Calculated properties

hybrid DFT (HSE06) run on infinite-layer SrCuO2 in P4/mmm, Si substituting for Cu, 25% Si finished: DOS within ~0.4 eV of E_F = 0.158 states/eV per atom
optPBE-vdW run on Cu2GeTe3 in Cm, no. 8, Pb(Ge) defect, 1 in 5 (remark: doubtful: it includes the strain energy of another functional's geometry) finished: substitutional energy = 0.1 eV